First-principles data

With r2SCAN shifted to the HSE06 gap+SOC, we obtain for TlMgGaF6 (Imma, #74) a static refractive index n(0) of 1.56, an electronic contribution to the dielectric constant of 2.43, a real part of the complex refractive index at 589 nm of 1.58, a double refraction at long wavelengths of 0.007, an optical birefringence at 589 nm of 0.008 and a Vd of 44. Calculations on Tl3CeF7 (Cm, #8) with r2SCAN shifted to the HSE06 gap yield a static refractive index n(0) of 1.81, an electronic contribution to the dielectric constant of 3.29, a real part of the complex refractive index at 589 nm of 1.89, a double refraction at long wavelengths of 0.049, an optical birefringence at 589 nm of 0.063 and a Vd of 11. With r2SCAN shifted to the HSE06 gap, we obtain for YNbON2 (Pmc21) a static refractive index n(0) of 2.87, an electronic contribution to the dielectric constant of 8.21, a real part of the complex refractive index at 589 nm of 3.17, a double refraction at long wavelengths of 0.277, an optical birefringence at 589 nm of 0.419 and a threshold energy for direct absorption of 1 per micrometer of 2.55 eV. Calculations on CsRb2Au3 (P4/mmm, #123) with r2SCAN shifted to the HSE06 gap yield a static refractive index n(0) of 2.51, an electronic contribution to the dielectric constant of 6.29, a real part of the complex refractive index at 589 nm of 3.18, a double refraction at long wavelengths of 0.024, an optical birefringence at 589 nm of 0.136 and a threshold energy for direct absorption of 1 per micrometer of 1.78 eV. With r2SCAN+rVV10 shifted to the HSE06 gap, we obtain for Ba3P4 (Fdd2) a static refractive index n(0) of 2.95, an electronic contribution to the dielectric constant of 8.69, a real part of the complex refractive index at 589 nm of 3.35, a double refraction at long wavelengths of 0.381, an optical birefringence at 589 nm of 0.937 and a threshold energy for direct absorption of 1 per micrometer of 1.45 eV. Calculations on CsK2InBr4 (P2/m) with r2SCAN+rVV10 shifted to the HSE06 gap yield a static refractive index n(0) of 1.79, an electronic contribution to the dielectric constant of 3.19, a real part of the complex refractive index at 589 nm of 1.84, a double refraction at long wavelengths of 0.018, an optical birefringence at 589 nm of 0.018 and a Vd of 19. With r2SCAN+rVV10 shifted to the HSE06 gap, we obtain for YSeBr (Pmmn, #59) a static refractive index n(0) of 2.21, an electronic contribution to the dielectric constant of 4.86, a real part of the complex refractive index at 589 nm of 2.32, a double refraction at long wavelengths of 0.174, an optical birefringence at 589 nm of 0.239 and a Vd of 14. Calculations on InGaSnF6 (P3m1, #156) with r2SCAN+rVV10 shifted to the HSE06 gap yield a static refractive index n(0) of 1.80, an electronic contribution to the dielectric constant of 3.23, a real part of the complex refractive index at 589 nm of 1.85, a double refraction at long wavelengths of 0.046, an optical birefringence at 589 nm of 0.055 and a Vd of 19. With r2SCAN+U shifted to the HSE06 gap, we obtain for Sr3GdCoO6 (R-3c, #167) a static refractive index n(0) of 2.00, an electronic contribution to the dielectric constant of 4.01, a real part of the complex refractive index at 589 nm of 2.05, a double refraction at long wavelengths of 0.092, an optical birefringence at 589 nm of 0.103 and a Vd of 28. Calculations on Sr3CaPtO6 (R-3c, #167) with r2SCAN shifted to the HSE06 gap yield a static refractive index n(0) of 2.02, an electronic contribution to the dielectric constant of 4.08, a real part of the complex refractive index at 589 nm of 2.07, a double refraction at long wavelengths of 0.052, an optical birefringence at 589 nm of 0.058 and a Vd of 29. With r2SCAN+rVV10 shifted to the HSE06 gap, we obtain for Cs2NbNiS4 (Fddd, #70) a static refractive index n(0) of 2.08, an electronic contribution to the dielectric constant of 4.34, a real part of the complex refractive index at 589 nm of 2.18, a double refraction at long wavelengths of 0.284, an optical birefringence at 589 nm of 0.356 and a threshold energy for direct absorption of 1 per micrometer of 2.59 eV. Calculations on K5In3F14 (P4/mnc) with r2SCAN shifted to the HSE06 gap yield a static refractive index n(0) of 1.42, an electronic contribution to the dielectric constant of 2.02, a real part of the complex refractive index at 589 nm of 1.43, a double refraction at long wavelengths of 0.002, an optical birefringence at 589 nm of 0.003 and a Vd of 86. With r2SCAN+rVV10 shifted to the HSE06 gap, we obtain for Cs3CaCd2Br9 (P-3m1, #164) a static refractive index n(0) of 1.84, an electronic contribution to the dielectric constant of 3.40, a real part of the complex refractive index at 589 nm of 1.89, a double refraction at long wavelengths of 0.003, an optical birefringence at 589 nm of 0.005 and a Vd of 23. Calculations on CsNa2CuBr4 (Cmcm, #63) with r2SCAN+rVV10 shifted to the HSE06 gap yield a static refractive index n(0) of 1.75, an electronic contribution to the dielectric constant of 3.05, a real part of the complex refractive index at 589 nm of 1.78, a double refraction at long wavelengths of 0.019, an optical birefringence at 589 nm of 0.024 and a Vd of 33. With r2SCAN+rVV10 shifted to the HSE06 gap, we obtain for C11H13CuNO6 (P21) a static refractive index n(0) of 1.65, an electronic contribution to the dielectric constant of 2.73, a real part of the complex refractive index at 589 nm of 1.68, a double refraction at long wavelengths of 0.104, an optical birefringence at 589 nm of 0.113 and a Vd of 37. With r2SCAN+rVV10 shifted to the HSE06 gap, we obtain for LiBi2Cl7 (P-1, #2) a static refractive index n(0) of 2.03, an electronic contribution to the dielectric constant of 4.11, a real part of the complex refractive index at 589 nm of 2.10, a double refraction at long wavelengths of 0.051, an optical birefringence at 589 nm of 0.057 and a Vd of 19. Calculations on Li2Nb2SeS3 (P3m1, #156) with r2SCAN shifted to the HSE06 gap yield a static refractive index n(0) of 3.40, an electronic contribution to the dielectric constant of 11.6, a real part of the complex refractive index at 589 nm of 4.47, a double refraction at long wavelengths of 0.794, an optical birefringence at 589 nm of 1.746 and a threshold energy for direct absorption of 1 per micrometer of 1.78 eV. Calculations on InTaF6 (Fm-3m) with r2SCAN shifted to the HSE06 gap yield a static refractive index n(0) of 1.46, an electronic contribution to the dielectric constant of 2.14, a real part of the complex refractive index at 589 nm of 1.48, a Vd of 30, a threshold energy for direct absorption of 1 per micrometer of 4.93 eV and a theoretical absorption onset relative to the band gap of 0.04 eV. Calculations on Fe(OH)Cl (P21/c, #14) with r2SCAN+U+rVV10 shifted to the HSE06 gap yield a static refractive index n(0) of 1.80, an electronic contribution to the dielectric constant of 3.24, a real part of the complex refractive index at 589 nm of 1.83, a double refraction at long wavelengths of 0.037, an optical birefringence at 589 nm of 0.037 and a Vd of 39. With r2SCAN shifted to the HSE06 gap, we obtain for LiPaVO5 (C2/c, #15) a static refractive index n(0) of 2.02, an electronic contribution to the dielectric constant of 4.09, a real part of the complex refractive index at 589 nm of 2.26, a double refraction at long wavelengths of 0.124, an optical birefringence at 589 nm of 0.406 and a threshold energy for direct absorption of 1 per micrometer of 2.25 eV. Calculations on Sr2GeO4 (I4/mmm) with r2SCAN shifted to the HSE06 gap yield a static refractive index n(0) of 1.88, an electronic contribution to the dielectric constant of 3.54, a real part of the complex refractive index at 589 nm of 1.91, a double refraction at long wavelengths of 0.019, an optical birefringence at 589 nm of 0.021 and a Vd of 45. With r2SCAN shifted to the HSE06 gap, we obtain for lithium bismuthate (LiBiO3) (Pccn, #56) a static refractive index n(0) of 2.26, an electronic contribution to the dielectric constant of 5.13, a real part of the complex refractive index at 589 nm of 2.50, a double refraction at long wavelengths of 0.087, an optical birefringence at 589 nm of 0.088 and a threshold energy for direct absorption of 1 per micrometer of 1.96 eV. With r2SCAN+rVV10 shifted to the HSE06 gap, we obtain for Cs3Ho2TmSe6 (C2/m, #12) a static refractive index n(0) of 2.28, an electronic contribution to the dielectric constant of 5.21, a real part of the complex refractive index at 589 nm of 2.42, a double refraction at long wavelengths of 0.063, an optical birefringence at 589 nm of 0.088 and a Vd of 12. With r2SCAN+rVV10 shifted to the HSE06 gap, we obtain for Sr4PbTe5 (I4/mmm, #139) a static refractive index n(0) of 2.76, an electronic contribution to the dielectric constant of 7.62, a real part of the complex refractive index at 589 nm of 3.72, a double refraction at long wavelengths of 0.241, an optical birefringence at 589 nm of 1.218 and a threshold energy for direct absorption of 1 per micrometer of 1.87 eV. Calculations on Cu2MgSiTe4 (I-42m, #121) with r2SCAN+rVV10 shifted to the HSE06 gap yield a static refractive index n(0) of 2.94, an electronic contribution to the dielectric constant of 8.64, a real part of the complex refractive index at 589 nm of 3.61, a double refraction at long wavelengths of 0.130, an optical birefringence at 589 nm of 0.270 and a threshold energy for direct absorption of 1 per micrometer of 1.69 eV. With r2SCAN+U shifted to the HSE06 gap, we obtain for K3AgCo2F9 (C2/m, #12) a static refractive index n(0) of 1.93, an electronic contribution to the dielectric constant of 3.73, a real part of the complex refractive index at 589 nm of 1.78, a double refraction at long wavelengths of 0.425, an optical birefringence at 589 nm of 0.745 and a threshold energy for direct absorption of 1 per micrometer of 1.02 eV. Calculations on SrVO3 (P4/mbm) with r2SCAN+U shifted to the HSE06 gap yield a static refractive index n(0) of 2.47, an electronic contribution to the dielectric constant of 6.08, a real part of the complex refractive index at 589 nm of 2.76, a double refraction at long wavelengths of 0.193, an optical birefringence at 589 nm of 0.381 and a threshold energy for direct absorption of 1 per micrometer of 2.70 eV. With r2SCAN+rVV10 shifted to the HSE06 gap, we obtain for In2HfF6 (P-3m1, #164) a static refractive index n(0) of 1.84, an electronic contribution to the dielectric constant of 3.40, a real part of the complex refractive index at 589 nm of 1.91, a double refraction at long wavelengths of 0.104, an optical birefringence at 589 nm of 0.135 and a Vd of 17. With r2SCAN shifted to the HSE06 gap, we obtain for AgAl2O(BO3)2 (C2) a static refractive index n(0) of 1.84, an electronic contribution to the dielectric constant of 3.39, a real part of the complex refractive index at 589 nm of 2.59, a double refraction at long wavelengths of 0.144, an optical birefringence at 589 nm of 2.078 and a threshold energy for direct absorption of 1 per micrometer of 1.84 eV. Calculations on Zn2GeSiP4 (I-4, #82) with r2SCAN shifted to the HSE06 gap yield a static refractive index n(0) of 3.09, an electronic contribution to the dielectric constant of 9.52, a real part of the complex refractive index at 589 nm of 3.44, a double refraction at long wavelengths of 0.021, an optical birefringence at 589 nm of 0.049 and a threshold energy for direct absorption of 1 per micrometer of 2.65 eV. With r2SCAN+rVV10 shifted to the HSE06 gap, we obtain for C5H12Br3Cu2N (P-1, #2) a static refractive index n(0) of 1.79, an electronic contribution to the dielectric constant of 3.19, a real part of the complex refractive index at 589 nm of 1.82, a double refraction at long wavelengths of 0.050, an optical birefringence at 589 nm of 0.056 and a Vd of 32. Calculations on lead tetraborate (PbB4O7) (Pmn21, #31) with r2SCAN shifted to the HSE06 gap yield a static refractive index n(0) of 1.89, an electronic contribution to the dielectric constant of 3.59, a real part of the complex refractive index at 589 nm of 1.92, a double refraction at long wavelengths of 0.004, an optical birefringence at 589 nm of 0.004 and a Vd of 53. In the lab, it shows a refractive index of 1.915 (at 589 nm, lower of two listed indices).